DFT results

| crystal | symmetry | system | method | remark | result |
|---|---|---|---|---|---|
| CaMnOS | Cmc21 | neutral hydrogen interstitial, 32-site supercell | hybrid DFT (HSE06) | not the ground state | computed widest gap near the Fermi level 1.803 eV; computed gap between filled and empty levels 1.803 eV; net spin moment of the cell 39 μB; largest spin moment on one atom 4.163 μB |
| (110) MnCoO4 surface | Imma | slab thickness = 6.0 Å | DFT (r2SCAN) | - | surface energy 1.19 J/m² |
| Ba2CN2BrI | Cm | oxygen on the nitrogen site (site 1 of 2), 1 of 8 replaced | DFT-PBEsol | - | lattice constant a 10.63 Å; lattice constant b 4.824 Å; lattice constant c 7.497 Å; mean distance from the doped site to its nearest neighbour 1.220 Å; change in volume per atom -1.351 % |
| ferrosoferric oxide | I41/amd | ruthenium on the iron site (6-fold site), 1 of 12 replaced | BLYP | - | density of states within about 0.4 eV of the Fermi level 0.913 states/eV per atom; spin polarisation near the Fermi level -32.94 %; net spin moment of the cell 49.17 μB; largest spin moment on one atom 3.887 μB |
| V5Cr | P63/mmc | neutral vanadium-site vacancy (16-fold site), 36-site supercell | hybrid DFT (HSE06) | - | density of states within about 0.4 eV of the Fermi level 0.616 states/eV per atom |
| Zr3C | - | (11-20) film, about 8 Å thick, with Ti for the outermost Zr | DFT-PBEsol | - | density of states within about 0.2 eV of the Fermi level 1.157 states/eV per atom |
| SrFeRhAs2 | I-4m2 | - | PET-OMat-S (machine-learned potential) | - | shear modulus (Hill average) 30.11 GPa; Young's modulus (Hill average) 78.71 GPa; elastic constant C11 133.3 GPa; elastic constant C12 53.92 GPa; elastic constant C13 50.25 GPa; elastic constant C33 70.84 GPa |
| (100) LaNbPO surface | P4/nmm | slab thickness = 6.0 Å | MS0 | - | density of states within about 0.2 eV of the Fermi level 0.673 states/eV per atom |
| (100) MgYAl4 surface | Immm | slab thickness = 6.7 Å | DFT (LDA) | doubtful: it includes the strain energy of another functional's geometry | surface energy 1.23 J/m² |
| Ca2MgPt2 | Immm | (100) surface, 4.3 Å film | PET-OMat-S (machine-learned potential) | - | surface energy 0.81 J/m² |
| hexagonal CsVCl3 | P63/mmc | (11-20) surface, 10.8 Å film | HISS | not the ground state | computed band gap 3.80 eV |
| Cs3ZnH5 | I4/mcm | mercury on the zinc site, 1 of 4 replaced | B3LYP | - | computed widest gap near the Fermi level 4.345 eV; computed gap between filled and empty levels 4.345 eV |